Compound & Symmetry & System & Theory & Remark & Result \\
\hline
amorphous In-Ga-Zn oxide (In:Ga:Zn = 3:1:1) & - & O atom (bonded to 4 In at 2.13 to 2.31 Å), defect-free, quenched sample 8 & LAK on r2SCAN geometries & such values missed their lab check; a learned potential made the glass & quadrupole coupling C_Q of ¹⁷O -2.76 MHz \\
unpassivated (110) face of rutile-structured TiO$_{2}$ & - & ordered monolayer of the amine C4H11N (R-NH2 → RNH2*, R = butyl), packing density 5.23 molecules/nm², 2 per supercell & rev-vdW-DF2 & this kind of calculation missed its lab check; sensitive to the slab's thickness; such tilts were far too large; not every molecule is bonded to the surface & mean tilt of the tails from the surface normal 26.5 degrees \\
gas-phase dissociative electron attachment e⁻ + BMe2(NC4H8) → BMe(NC4H8) + CH3⁻ & - & ligand: pyrrolidino & B2GP-PLYP-D3(BJ)//ωB97X-D3(BJ) & not checked against measurements & thermochemical threshold energy at 0 K 4.36 eV \\
indium gallium oxide (amorphous, 1 In per 2 Ga) & - & O atom (bonded to 3 In; 2.59 Å from the defect) at an O vacancy holding one H (charge -1; as H on metal; the missing O was bonded to 2 Ga; nearest metals Ga at 1.4 Å, Ga at 1.7 Å, Ga at 2.6 Å, In at 2.9 Å and In at 3.5 Å) & HSE06 on r2SCAN geometries & such values missed their lab check; a learned potential made the glass; metals trap two of the electrons, and in HSE06 such forms are almost never as stable as charge +1 & quadrupole coupling C_Q of ¹⁷O 6.01 MHz \\
amorphous In-Ga-Zn oxide (In:Ga:Zn = 2:1:3) & - & O atom (bonded to 2 In, 1 Ga and 1 Zn; 3.54 Å from the defect) at interstitial H (charge -1; as a hydroxyl; nearest metals Zn at 2.5 Å, Zn at 2.6 Å, In at 2.8 Å, Ga at 3.0 Å and In at 3.2 Å) & DFT-r2SCAN & not checked against measurements; a learned potential made the glass; it may ionize in a larger cell; metals trap two of the electrons, and in HSE06 such forms are almost never as stable as charge +1; includes a lasting rearrangement of the glass; without the cell's charged background, about 0.2 eV higher per unit of positive charge; with the core hole its sign may differ & initial-state O 1s binding-energy shift (relative to its element's mean in the defect-free film) 0.48 eV; initial-state O 1s binding-energy shift (relative to the same atom without the defect) 0.16 eV \\
chlorinated α-Al$_{2}$O$_{3}$(0001) surface holding 5.1 bridging OH and 5.1 terminal Cl per nm² & - & surface Al atom (bonded to 3 O and 2 Cl; 1.9 Å below the adsorbate-free surface's top heavy atom) beside the adsorbed product of the step O-H* + Zr(NMe2)4 → O-Zr(NMe2)3* + HNMe2, 0.73 nm⁻² coverage & r2SCAN ΔSCF on r2SCAN+rVV10 geometries & its lab check passed, but had no case like this; its calibration, in a metal, may not carry over; the product may have lower forms & core-level Al 2p3/2 binding energy (from the vacuum level of the adsorbate-free surface, calibrated to one measured line) 81.41 eV \\
amorphous phase of In-Ga-Zn-O with 1:4:1 cation stoichiometry & - & Zn atom (bonded to 4 O; 2.21 Å from the defect) at an O vacancy holding one H (charge +1; as H on metal; the missing O was bonded to 1 In, 1 Ga and 1 Zn; nearest metals Ga at 1.9 Å, In at 2.1 Å, Zn at 2.2 Å, Ga at 3.5 Å and Zn at 3.6 Å) & HSE06 on r2SCAN geometries & such values missed their lab check; a learned potential made the glass & quadrupole coupling C_Q of ⁶⁷Zn 27.6 MHz \\
hexagonal TaB$_{2}$ & P6/mmm & Cl$_{i}$ diffusion, approximately isotropic, value for the fastest direction, HCl and H$_{2}$ at 1 bar each, hypothetical dilute solid solution with no compound phases & RPBE + harmonic transition-state theory on rescaled r2SCAN geometries and vibrations & not checked against measurements; the real crystal is probably full of vacancies, unlike this ideal one; the small cell strains the interstitial, raising its energy; the small cell strains the saddle, raising its energy & log10 of the permeability in atoms/(m s) (100 °C) -156.7; log10 of the permeability in atoms/(m s) (400 °C) -79.5; log10 of the permeability in atoms/(m s) (800 °C) -43.6 \\
solid Ru(C5Me5)(CO)2Cl & - & molecular crystal, space group P-1, 2 formula units per primitive cell, an ordered model of a disordered crystal & r2SCAN+rVV10//rev-vdW-DF2 & the same calculation in rev-vdW-DF2 missed its lab check on differences between like compounds; melting and decomposition are ignored & log10 of the vapor pressure in Pa (25 °C) -4.1; log10 of the vapor pressure in Pa (75 °C) -1.2; log10 of the vapor pressure in Pa (125 °C) 1.0; log10 of the vapor pressure in Pa (175 °C) 2.7; sublimation temperature at a vapor pressure of 1 Torr 429 K \\
gaseous WOF4(OMe2) & - & name: (dimethyl ether)tetrafluorooxotungsten & G0W0@ωB97X-D3(BJ)//ωB97X-D3(BJ) & not checked against measurements & binding energy of occupied level 7 (counted from the highest, with levels of like energy grouped) 14.9 eV; binding energy of occupied level 8 (counted from the highest, with levels of like energy grouped) 15.0 eV; binding energy of occupied level 9 (counted from the highest, with levels of like energy grouped) 15.2 eV; binding energy of occupied level 10 (counted from the highest, with levels of like energy grouped) 15.4 eV; binding energy of occupied level 11 (counted from the highest, with levels of like energy grouped) 15.5 eV; binding energy of occupied level 12 (counted from the highest, with levels of like energy grouped) 16.6 eV \\
gaseous ZnMeF & - & name: fluoro(methyl)zinc & binary-encounter-Bethe (BEB) theory on G0W0 levels//ωB97X-D3(BJ) & not checked against measurements & electron energy at the peak of the ionization cross section 97 eV \\
orthorhombic Lu$_{2}$Ni$_{2}$Al & Immm & - & LAK & not checked against measurements & ballistic conductance per area (across the (111) plane) 0.596 ×10¹⁵ S/m²; ballistic conductance per area (mean over all planes) 0.551 ×10¹⁵ S/m² \\
amorphous ZrF4 & - & reaction ZrBr3* + F* + HBr(g) → ZrBr4* + HF(g) at a top Zr atom (originally bonded to 6 F), 1.39 nm² cell & r2SCAN+rVV10 & not checked against measurements; a state may be metastable; one site of one small amorphous model & reaction energy of the ligand's uptake 0.73 eV \\
H$_{3}$PO$_{4}$-assisted aqueous reaction of H2O with the ring cluster SiF$_{2}$NH(SiH$_{2}$NH)$_{3}$ (a model of silicon nitride) that breaks the Si–N bond of SiF$_{2}$-NH & - & 1 M etchant, 3 more waters treated explicitly, associative channel & r2SCAN-D4/SMD//B3LYP-D4 & this method missed its lab check & Gibbs energy of the seventh intermediate relative to the separated reactants (adduct, 25 °C) 2.7 kJ/mol; Gibbs energy of the eighth transition state relative to the separated reactants (H transfer, 25 °C) 1.2 kJ/mol; Gibbs energy of the eighth intermediate relative to the separated reactants (adduct, 25 °C) -6.9 kJ/mol; Gibbs energy of the ninth transition state relative to the separated reactants (Si-N breaks, 25 °C) 13.3 kJ/mol; Gibbs energy of the product complex relative to the separated reactants (25 °C) -43.3 kJ/mol \\
regular Si atom (as a self-trapping site) near the interface of amorphous HfO2 on amorphous SiO2 & - & 2.9 Å from interface 1 in a-SiO$_{2}$, coordinated by 4 O & DFT-r2SCAN & one site in one model; shallow levels aren't counted & stable charge across the gap of amorphous HfO2 0.00 e \\
wurtzite ZnO & P63mc & Ga on Zn's site next to a vacancy of O, net spin 1 μB at charge +2 and 0 μB at charge +1 & DFT-HSE06 & one charge is never the lowest (negative U); the pair isn't bound at some charges; such energies were too low in their lab check & vertical emission energy if radiative (electron capture at charge +2) 0.60 eV; vertical photoionization energy (hole release from charge +2) 1.95 eV \\
wurtzite AlN & P63mc & Sc on Al's site next to a vacancy of N, charge +2, spin 1/2, about Cs symmetry & PBEsol on HSE06 geometries & - & net spin on all the Al atoms 0.51 electrons; net spin on all the N atoms 0.26 electrons; net spin on all the Sc atoms 0.24 electrons \\
MoN & Pnma & Bi on Mo's site & RPBE on r2SCAN geometries & not checked against measurements; the perfect host can distort, which makes this less sure & solution energy (against bulk Bi and bulk Mo) 5.71 eV \\
amorphous In-Zn oxide (In:Zn = 1:2) & - & Zn atom (bonded to 4 O; 3.42 Å from the defect) at an O vacancy (charge +2; the missing O was bonded to 4 Zn; nearest metals Zn at 2.0 Å, Zn at 2.4 Å, Zn at 2.8 Å, Zn at 2.8 Å and Zn at 3.1 Å) & HSE06 on r2SCAN geometries & such values missed their lab check; a learned potential made the glass; includes a lasting rearrangement of the glass & quadrupole coupling C_Q of ⁶⁷Zn 17.9 MHz \\
a bilayer of MoSiGeN4 (N-Ge-N-Mo-N-Si-N from the bottom) on MoSi2N4 in AbBcBbA CaAbAaC stacking & - & sites lettered from the bottom, anions in capitals, strained to a common lattice & r2SCAN+rVV10 & not checked against measurements & valence band maximum relative to the vacuum above (at Γ) -4.891 eV; share of the valence band maximum on layer 1 from the bottom 98 %; share of the valence band maximum on layer 2 from the bottom 2 %; conduction band minimum relative to the vacuum above (at K) -3.679 eV; share of the conduction band minimum on layer 1 from the bottom 0.00 %; share of the conduction band minimum on layer 2 from the bottom 100 % \\
cubic ordered Ga$_{0.25}$Al$_{0.75}$P & P$\bar{4}$3m & substitutional H impurity at the P site (H$_{P}$), alloy with an ordered atomic arrangement & DFT-r2SCAN & - & unpaired electrons (charge +2) 0.0; unpaired electrons (charge 0) 0.0; unpaired electrons (charge -1) 1; unpaired electrons (charge -2) 0.0; local moment on the H atom (charge -1, in its PAW sphere) 0.00 μB \\
indium gallium oxide (amorphous, 3 In per 1 Ga) & - & In atom (bonded to 6 O; 3.81 Å from the defect) at an O vacancy (charge +2; the missing O was bonded to 3 In and 1 Ga; nearest metals In at 2.0 Å, In at 2.0 Å, Ga at 2.2 Å, In at 2.6 Å and Ga at 3.7 Å) & HSE06 on r2SCAN geometries & such values missed their lab check, which had only other elements; a learned potential made the glass & quadrupole coupling C_Q of ¹¹⁵In 173 MHz \\
Nb self-diffusion along the Σ5 (310)[001] symmetric tilt grain boundary in bcc Nb & - & - & DFT-PBEsol & the same calculation in r2SCAN missed its lab check; may depend on the cell's width & migration barrier of the Nb self-interstitial (along [1-30]) 1.13 eV \\
the reaction TiCp2* + H* → Ti(Cp)* + CpH* on Si/Ti-terminated Ti5Si3(0001) & - & - & RPBE//rev-vdW-DF2 & the program warned about an electronic state; the saddle is only one stage's, and another may be higher; a much lower path may exist; DFT didn't follow the whole path & activation barrier from the separately adsorbed reactants 1.88 eV \\